monoclinic La2CrMoO8 [C2, #5] by MACE-MPA-0 (machine-learned potential) -> highest zone-center phonon frequency of the computed cell 787.9 1/cm
orthorhombic Sr2PtCuP2 [Amm2, #38] by r²SCAN -> highest zone-center phonon frequency of the computed cell 331.0 1/cm
orthorhombic Ba2PbSrO4 [Cmmm, #65] by LDA -> highest zone-center phonon frequency of the computed cell 434.4 1/cm
tetragonal RbMgBi [P4/nmm, #129] by GGA-PBEsol -> highest zone-center phonon frequency of the computed cell 241.9 1/cm
rhombohedral ordered Mo0.75W0.25Se3 [R-3, #148] by r²SCAN -> highest zone-center phonon frequency of the computed cell 265.6 1/cm, mixing enthalpy with respect to Im-3 WSe3 and Im-3 MoSe3 0.795 meV atom⁻¹
orthorhombic MnTe [Cmc21, #36], +2.4% biaxial strain in the (100) plane by r²SCAN -> highest zone-center phonon frequency of the computed cell 183.3 1/cm, largest local magnetic moment (spin contribution) 4.506 Bohr magnetons, strain-induced change in total energy 6.694 meV atom⁻¹, mean biaxial stress (tension positive) 1.439 GPa; vs experiment: unstrained MnTe (NiAs type, P63/mmc): ordered moment 5 μB (for Mn)
tetragonal RbHCl2 [I4/mcm, #140] by r2SCAN+D4 -> highest zone-center phonon frequency of the computed cell 877.3 1/cm
1T-PtS2 [P-3m1] by rVV10 -> highest zone-center phonon frequency of the computed cell 328.0 1/cm
cubic Pb6SiO8 [F-43m, #216] by GGA-PBEsol -> highest zone-center phonon frequency of the computed cell 813.3 1/cm, Poisson's ratio (Hill) 0.252, longitudinal acoustic velocity (polycrystalline average) 2.859 km s⁻¹, polycrystalline transverse sound velocity 1.646 km s⁻¹, elastic Debye temperature θ_D 201.3 K
monoclinic Ba3Sr3P3ICl2 [Cm, #8] by r²SCAN -> highest zone-center phonon frequency of the computed cell 248.9 1/cm, mixing enthalpy with respect to R3m BaSrPCl and R3m BaSrPI 15.8 meV atom⁻¹
ZnAs2 [P-3m1] by GGA-PBEsol -> highest zone-center phonon frequency of the computed cell 195.6 1/cm
triclinic Ca2HfZrGe2O10 [P-1, #2] by GGA-PBEsol (remark: doubtful: the cell's symmetry or starting geometry may have kept it from a lower structure) -> highest zone-center phonon frequency of the computed cell 842.9 1/cm
tetragonal SnSe [I4/m, #87] by GGA-PBEsol -> highest zone-center phonon frequency of the computed cell 195.9 1/cm
trigonal Li2TeBr6 [P-31m, #162] by LDA -> highest zone-center phonon frequency of the computed cell 287.6 1/cm
orthorhombic HgZn2TeSe2 [Imm2, #44] by PET-OMat-S+D3(BJ) (machine-learned potential) -> highest zone-center phonon frequency of the computed cell 203.0 1/cm
monoclinic Ti2CuAl3 [P2/m, #10] by SevenNet-l3i5 (machine-learned potential) -> highest zone-center phonon frequency of the computed cell 374.5 1/cm
tetragonal ZrZnIn2 [P4/mmm, #123] by PET-OMat-S (machine-learned potential) -> highest zone-center phonon frequency of the computed cell 212.0 1/cm
monoclinic GaGeS [C2/m, #12] by rVV10 -> highest zone-center phonon frequency of the computed cell 301.9 1/cm
monoclinic ordered AlSb0.25As0.75 [P21, #4] by GGA-PBEsol (remark: doubtful: differences from other cells or methods may come from unequal k-meshes, smearings or other settings) -> highest zone-center phonon frequency of the computed cell 340.2 1/cm
monoclinic Ba2Cu3AgO4 [C2/m, #12] by HSE -> highest zone-center phonon frequency of the computed cell 612.2 1/cm, mixing enthalpy with respect to I41/amd BaCu2O2 and I41/amd BaAg2O2 -3.189 meV atom⁻¹
orthorhombic Al2HfO5 [Cmcm, #63] by GGA-PBEsol -> highest zone-center phonon frequency of the computed cell 855.4 1/cm
monoclinic Ba3SrCaO5 [Cm, #8] by r²SCAN -> highest zone-center phonon frequency of the computed cell 350.4 1/cm
monoclinic MgVO2 [C2/m, #12], +2% uniaxial strain along [100] by LC-ωPBE -> highest zone-center phonon frequency of the computed cell 576.9 1/cm, largest local magnetic moment (spin contribution) 2.393 Bohr magnetons, strain-induced change in total energy 3.130 meV atom⁻¹, uniaxial stress (+ tensile, − compressive) 5.170 GPa
ScSeCl [P63mc] by r2SCAN+D3(BJ) -> highest zone-center phonon frequency of the computed cell 336.2 1/cm